Computed values

otherwise clean (2×1)-Si(001) with a lone P atom right below the active site, reaction SiH2* → SiH* + H* (decomposition of an adsorbed fragment; the group's H moves to a surface Si atom that is bonded to its site) bridging neighbouring atoms of two dimers in one row (Si and Si), 2.36 nm² cell by transition-state theory on rev-vdW-DF2//r²SCAN+rVV10 (remark: r2SCAN+rVV10 missed its lab check on barriers) → decadic logarithm of the kinetic constant for passing over the barrier, k in s⁻¹, at 400 °C 6.9, decadic logarithm of the kinetic constant for passing over the barrier, k in s⁻¹, at 600 °C 8.3, decadic logarithm of the kinetic constant for passing over the barrier, k in s⁻¹, at 800 °C 9.2, decadic logarithm of the kinetic constant for passing over the barrier, k in s⁻¹, at 1000 °C 9.8